formula	symmetry	case	theory	remark	result
tetragonal CaGa₂Se₄ (calcium selenogallate)	I422	-	optB88-vdW	-	electron effective mass 0.31 m_e
tetragonal Bi₂O₂Se (bismuth oxyselenide)	I4/mmm	-	mBEEF	-	calculated minimum direct band gap 1.730 eV
LaTi2Rh2	Fmmm	-	LDA	-	calculated E_gap 0.00 eV
trigonal SrRuTeO₆	P312	under 5 GPa	HSE06	without LO-TO splitting	highest Γ-point phonon frequency 717 cm-1
Zn2GeTe4	I-42m	-0.75% uniaxial strain along [100]	MACE-MPA-0+D3(BJ) (machine-learned potential)	-	E(ε) − E(0) 0.093 meV/atom; uniaxial stress σ (positive in tension) -0.135 GPa
monoclinic BeMg₃Te₃S	Cm	-	SCAN	doubtful: it includes the strain energy of another functional's geometry	heat of formation -0.97 eV atom⁻¹
cubic HfGe (hafnium germanide)	Fm3̄m	-	rMS-RPBEl	-	heat of formation -0.61 eV atom⁻¹
orthorhombic TaVC₂ (tantalum vanadium carbide)	Pmmn	-	PBEsol+DMFT	-	long-time d-shell moment in the paramagnet (maximum over sites) 0.197 Bohr magnetons; largest instantaneous d-shell moment m_inst 1.765 Bohr magnetons; quasiparticle mass renormalization 1.178